IrCl(CO)3* dissociation to Ir(CO)3* + Cl* on NH/Ir(111) with 5.8 NH species/nm², 1.03 nm² cell; rev-vdW-DF2 (remark: this method missed its lab check on clean surfaces' barriers; a bond is so stretched that an adsorbate may be little more than its pieces; the layer rearranges into a higher form than its reference, and a lower one may exist; the saddle has no imaginary mode on a rigid slab); reaction barrier measured from the adsorbed reactant: 0.38 eV
the reaction Ti(CH3)Cl3* → TiCl3* + CH3* on Si-terminated C54-TiSi2(111) precovered with 17.6 H per nm², 1.36 nm² cell; r2SCAN+rVV10//rev-vdW-DF2 (remark: the same calculation in rev-vdW-DF2 missed its lab check on clean surfaces' barriers; the surface itself rearranges; the layer rearranges into a higher form than its reference, and a lower one may exist; it may split as it lands; the layer has a lower arrangement that the search missed; the barrier may be far too high, as the path may not begin at the reactant's lowest pose; the search may have missed a lower arrangement of the layer; may include a further rebuilding of the surface; only an estimate, as no saddle converged); reaction barrier measured from the adsorbed reactant: 0.81 eV
surface reaction H2O(ads) → OH(ads) + H(ads) on Cp-covered Mo(321) (2.4 Cp nm⁻²), 1.67 nm² cell; RPBE//rev-vdW-DF2 (remark: the layer has a lower arrangement that the search missed); reaction barrier measured from the adsorbed reactant: 0.41 eV
reaction Al(iPr-amd)(CH3)2* → Al(CH3)2* + iPr-amd* on Al/Cu-terminated θ-CuAl2(101), iPr-amd: N,N'-diisopropylacetamidinate; RPBE//rev-vdW-DF2 (remark: the reactant is unbound in this method, so this means little); reaction barrier measured from the adsorbed reactant: 0.18 eV
the reaction H2O* → OH* + H* on Ru(10-15) precovered with 1.8 acac per nm², 1.69 nm² cell, acac: acetylacetonate; r2SCAN+rVV10//rev-vdW-DF2 (remark: the same calculation in rev-vdW-DF2 missed its lab check on clean surfaces' barriers); reaction barrier measured from the adsorbed reactant: 1.11 eV
dissociation of adsorbed CH3CO into adsorbed CH3C and O on Rh(100); rev-vdW-DF2 (remark: this method missed its lab check); reaction barrier measured from the adsorbed reactant: 0.96 eV
Al(CH3CH(CH2)CH3)2(acac)* → Al(CH3CH(CH2)CH3)(acac)* + CH3CH(CH2)CH3* on the Al/Ru-terminated RuAl(110) surface, acac: acetylacetonate; rev-vdW-DF2 (remark: this method missed its lab check); reaction barrier measured from the adsorbed reactant: 0.60 eV; apparent activation energy relative to the gas-phase reactant: -1.87 eV
Co(CO)2(NO)* fragmentation step giving Co(CO)2* + NO* on a CoSi2(110) slab with an Co/Si mixed termination; optB88-vdW//rev-vdW-DF2 (remark: the same calculation in rev-vdW-DF2 missed its lab check); reaction barrier measured from the adsorbed reactant: 0.63 eV
SiH3CH3* → SiH2CH3* + H* step on Si-terminated t-MoSi2(112) at a (CH3)3CN precoverage of 2.4 nm⁻², 1.65 nm² cell; r2SCAN+rVV10//rev-vdW-DF2 (remark: the same calculation in rev-vdW-DF2 missed its lab check on clean surfaces' barriers); reaction barrier measured from the adsorbed reactant: 1.17 eV; reverse reaction barrier with respect to separately adsorbed products: 1.98 eV; apparent activation energy relative to the gas-phase reactant: 0.89 eV
reaction TiCpCl2* → TiCpCl* + Cl* on Si-terminated TiSi(210) (axes b < c < a); optB88-vdW//rev-vdW-DF2 (remark: the same calculation in rev-vdW-DF2 missed its lab check); reaction barrier measured from the adsorbed reactant: 0.46 eV
SiIOCH3* decomposition to CH3O* and SiI* over the Si-terminated (210) facet of HfSi (lattice parameters ordered b < c < a); r2SCAN+rVV10//rev-vdW-DF2 (remark: the same calculation in rev-vdW-DF2 missed its lab check); reaction barrier measured from the adsorbed reactant: 0.71 eV
dissociation of adsorbed COH into CO* and H* on Al-terminated Ni2Al3(10-11); RPBE//rev-vdW-DF2; reaction barrier measured from the adsorbed reactant: 1.43 eV